DFT results

a free-standing (001) film of 6 cation layers cut from monoclinic (P21/c) ZrO2, with 2 × (O replaced by NH) on each face per 27 Å² cell by PBEsol on r2SCAN+rVV10 geometries (remark: not checked against measurements; sensitive to the arrangement of H) -> absolute electrostatic potential energy difference between the vacuum regions on either side of the slab 0.00 eV
the gas-phase insertion SiH3N(CH3)2 + SiCl2 → CH3N(CH3)SiH2SiHCl2 by PBE0-D3(BJ)//ωB97X-D3(BJ) -> enthalpy of reaction at 298 K -156.6 kJ mol⁻¹